second transition state in the aqueous cleavage of the Si-H bond of Si-H on the dimer of a nine-atom cage cut from Si(100) and capped with H (a cluster model of silicon) by F⁻, 3 further explicit waters, etchant at 1 mol/L, associative path; at this point: Si-H breaks and H transfer / ωB97M-V/SMD//B3LYP-D4 / Wiberg bond order (WBO) of the silicon–hydrogen bond to the leaving group: 0.17 / intrinsic atomic orbital (IAO) charge on the Si center: 0.58 e / IAO charge q(H) of the leaving atom: -0.31 e